Simulation summary

## gas-phase ligand exchange Ta((CH3)3CN)(N(CH3)2)3 + SiH2I2 → Ta((CH3)3CN)(N(CH3)2)2I + SiH2IN(CH3)2
ωB97X-D3(BJ) results
first reactant's reacting Ta–N bond length: 2.00 Å
Mayer bond order of the first reactant's reacting tantalum–nitrogen bond: 1.06
Ta partial charge in the first reactant (Hirshfeld scheme): 0.67 e
internuclear distance of the reacting Si–I bond in the second reactant: 2.41 Å
Mayer bond order of the second reactant's reacting silicon–iodine bond: 1.18
q_Hirshfeld(Si) in reactant 2: 0.24 e